crystal	space group	theory	DOS at the Fermi level [per eV per atom]
CaRhIn2	No. 63	r²SCAN	0.46
Ta4ZnGeC2	P-6m2	r²SCAN	0.40
PtGaAl4	No. 141	r²SCAN	0.23
Y8CuTe4Se3	No. 166	r²SCAN+rVV10	0.55